Computed values

We ran DFT-HSE06 on a Si dangling bond (backed by three Si, a model of the Pb1 centre) with added SH near the interface of SiO2 on Si(001) (0.7 Å into the Si from interface 2) (remark: one site in one model) and found that its M_tot (spin) for charge state 0 is 0.00 μB. We ran DFT-PBEsol on the (1 1 10)[1-10] symmetric tilt grain boundary in MoSi2 with the C11b structure (remark: not checked against measurements) and found that its grain boundary energy per unit area is 2.220 J/m^2. We ran rev-vdW-DF2//r²SCAN+rVV10 on the etch step (*Si)GeH(OH)2 + HF(g) + H2O(g) → *SiH + GeHF(OH)2(g) + H2O(g) (HF breaking the last Ge-Si back bond, with H2O as the proton's relay) on H-terminated Si(111) (one H per surface Si atom) (lateral cell size: 1.15 nm²) (remark: not checked against measurements) and found that its E_coads (both molecules before reaction, negative when bound) is -1.11 eV, its reaction energy from separated reactants to separated products is -0.15 eV, its ΔE_rxn from isolated reactants to adsorbed products (before desorption) is -0.81 eV and its E_des (both gaseous products together) is 0.67 eV. We ran transition-state theory on HSE06-D3(BJ)//r²SCAN+rVV10 on the reaction Cl* + BuSH → SBu* + HCl (BuSH = butanethiol) on (101) surface of α-cristobalite SiO2 with an areal chlorine density of 4.9 nm⁻² (1.63 nm² supercell, gas pressure 10 Pa) (remark: not checked against measurements) and found that its Arrhenius activation energy for product desorption into the gas phase at 250 °C is 0.27 eV and its log10 of the first-order rate constant for desorption of the gaseous product in s⁻¹ at 250 °C is 12.3. When a Si dangling bond (backed by three C) with added F (charge 0; 0.5 Å into the amorphous SiO2 from the interface; nearest its centre are F at 0.8 Å, Si at 0.8 Å and C at 2.2 Å) in a stack of SiO2-covered 4H-SiC(1-100) is calculated with PBEsol on HSE06 geometries (remark: atoms' shifts narrowly missed their lab check; one small model of the interface), the defect-induced initial-state Si 2p CLS of a single atom at 0.8 Å from the centre of the defect is 0.66 eV, the defect-induced C 1s XPS binding energy shift in the initial-state approximation, averaged over 2 atoms located 2.2 Å from the center of the defect is 0.03 eV, the defect-induced initial-state C 1s CLS of a single atom at 2.3 Å from the centre of the defect is 0.04 eV, the defect-induced initial-state O 1s CLS of a single atom at 3.0 Å from the centre of the defect is -0.06 eV, the defect-induced initial-state Si 2p CLS of a single atom at 3.0 Å from the centre of the defect is 0.03 eV and the defect-induced O 1s XPS binding energy shift in the initial-state approximation, averaged over 3 atoms located 3.1 Å from the center of the defect is -0.05 eV. When a Zn atom (bonded to 4 O; 3.44 Å from the defect) at an O vacancy (charge +2; the missing O was bonded to 2 Ga and 1 Zn; nearest metals Ga at 2.1 Å, Zn at 2.2 Å, Ga at 2.6 Å, Zn at 3.0 Å and In at 3.2 Å) in amorphous InGaZnO4 is calculated with HSE06 on r²SCAN geometries (remark: such values missed their lab check; a learned potential made the glass; the sign means little, as η is near 1), the ⁶⁷Zn quadrupole coupling constant (C_Q) is 16.8 MHz. We ran r²SCAN on r²SCAN+rVV10 geometries on a free-standing (001) film of 6 cation layers cut from polar orthorhombic (Pca21) HfO2 (polar axis c, 1×2 cell, with 1 × (O²⁻ added on the positive face and O²⁻ taken off on the negative face) per 52 Å² cell) (remark: not checked against measurements) and found that its surface energy per unit area (mean of both faces) is 2.06 J/m^2, its energy with respect to the bulk monoclinic (P21/c) phase is 621.6 meV per cation, its parent bulk phase energy with the monoclinic (P21/c) bulk set to zero is 61.7 meV per cation and its vacuum level (VL) offset of the +P face with respect to the −P face is -0.52 eV. We ran LAK on r²SCAN geometries on an O atom (neighbours Ga at 1.98 Å (which has 3 O), In at 2.17 Å (5 O), Zn at 2.17 Å (3 O), In at 2.21 Å (6 O); 2.8 Å from the defect) at an O vacancy holding one H (charge 0; as H on metal; the missing O was bonded to 3 In and 1 Zn; nearest metals Ga at 1.7 Å, In at 1.8 Å, In at 2.3 Å, Zn at 2.9 Å and In at 3.6 Å) in amorphous mixed oxide of indium, gallium and zinc in the atomic proportions 2:1:1 (remark: not checked against measurements; a learned potential made the glass; this form is never the stable one in HSE06) and found that its one-third of the trace of the ¹⁷O hyperfine tensor is -79.0 MHz, its smallest-magnitude ¹⁷O A-tensor principal component is -68.0 MHz, its principal value of A(¹⁷O) with the second-largest magnitude is -68.0 MHz and its largest-magnitude principal value of the ¹⁷O hyperfine tensor is -102 MHz.